DFT results

Crystal & Symmetry & Case & Functional & Result \\
\hline
Hf2S6Sn & - & two-dimensional (2D) nanosheet & rev-vdW-DF2 & electron affinity 5.62 eV \\
Be3CdHgSe5 & Imm2, no. 44 & under uniaxial strain of +2.4% in the [100] direction & GLLB-SC & mean electron mass 0.17 m_e \\